We ran HSE06+D3(BJ) on ZnPbBr4 (P2/m) and found that its max. Γ phonon freq. (computed cell) is 167.2 cm-1.
When Al2AsSb (P3m1) (at 1.5 GPa) is calculated with r2SCAN meta-GGA, the calculated bandgap energy is 0.82 eV.
When ε-TaN (P-62m) (+0.8% biaxial strain parallel to (0001)) is calculated with HISS+SOC, the calculated bandgap energy is 0.00 eV. In experiments on unstrained TaN (ε, hexagonal, P-62m), the band gap is 0 eV (a metal, no gap).
We ran HSE06 hybrid DFT on Cd5S2SeTe2 (R3m) and found that its calculated Eg^dir is 0.826 eV and its harmonic mean of the directional hole effective masses is 0.302 m_e.
When BAl4PSb4 (R3m) is calculated with HSE06 hybrid DFT, the calculated bandgap energy is 0.38 eV.
We ran HSE06 hybrid DFT on MgIr3 (Imm2) (-1.5% biaxial strain parallel to (001)) and found that its electronic density of states near the Fermi level (within about 0.2 eV) is 0.340 states/eV per atom, its average Fermi velocity is 7.416 10⁵ m/s, its strain energy Es is 11.58 meV/atom and its average in-plane stress (tensile positive) is -8.885 GPa.
When HfTiNbCu (P4mm) is calculated with HSE06 hybrid DFT, the volume per atom is 17.3 Å³ per atom.
When B2CS (I-42d) is calculated with HLE16, the harmonic mean of the directional hole effective masses is 0.366 m_e.
When Pd2Tl3 (P-3m1) is calculated with r2SCAN-L, the E_f is -0.14 eV per atom.
When Mg2Pb2SnS5 (R3m) (+2.4% strain along the [0001] axis, no transverse cell relaxation) is calculated with r2SCAN meta-GGA (remark: without LO-TO splitting), the highest Γ-point phonon frequency is 320 cm-1.
We ran HSEsol on ScZr4Cd (Cmmm) (remark: doubtful: it relaxed to a cell whose proportions differ from the given one's by over 8%) and found that its minimum optical phonon frequency ω_min at the Γ point (imaginary modes negative) is 83.33 cm-1.
When Sc2AuIn (P4/mmm) (at 2 gigapascals) is calculated with r2SCAN meta-GGA, the change in cell volume is -2.151 %.
When InAl2As3 (P3m1) is calculated with r2SCAN meta-GGA, the volume per atom is 24.6 Å³ per atom.
When In5N4P (R3m) (-1.5% uniaxial strain along [0001]) is calculated with PET-OMat-S (machine-learned potential), the minimum optical phonon frequency ω_min at the Γ point (imaginary modes negative) is 37.69 cm-1.
When B2 AuMg (biaxially strained by +2.25% in the (001) plane, cell otherwise fixed) is calculated with AM05, the electronic density of states near the Fermi level (within about 0.2 eV) is 0.291 states/eV per atom and the average Fermi velocity is 13.27 10⁵ m/s.
When Sr2CaMgO4 (Cmmm) is calculated with r2SCAN meta-GGA, the mean high-frequency relative permittivity is 3.531 and the n_avg (long-wavelength limit, mean over directions) is 1.879.
When MgYSn2 (I4/mmm) is calculated with rev-vdW-DF2, the electronic density of states near the Fermi level (within about 0.2 eV) is 0.451 states/eV per atom and the average Fermi velocity is 6.346 10⁵ m/s.
We ran MS2 on beta-ZrSi and found that its E_f is -0.90 eV per atom. Experiment gives ZrSi (phase not stated) a formation enthalpy of -35.4 kcal/mol (298 K).
We ran HSE06+D3(BJ) on HfZrSe2Te2 (C2/m) (-1.6% biaxial strain parallel to (100)) and found that its calculated bandgap energy is 0.00 eV.
When Sn2SiC (P3m1) (ε_[0001] = +2%, uniaxial) is calculated with DFT-LDA (remark: without LO-TO splitting), the highest Γ-point phonon frequency is 531 cm-1.
We ran HSE06 hybrid DFT on Sr2ZnO2Br2 (C2/m) and found that its E_f is -2.28 eV per atom.
When Sr2Ir2AlSi (P4mm) (-3% biaxial strain in the (001) plane) is calculated with HSE12, the calculated bandgap energy is 0.00 eV.
When Ag2MgSiTe4 (I-42m) is calculated with BLYP, the calculated Eg^dir is 0.576 eV.
When RbNa2Bi (Fm-3m) is calculated with LC-ωPBE, the calculated bandgap energy is 4.04 eV.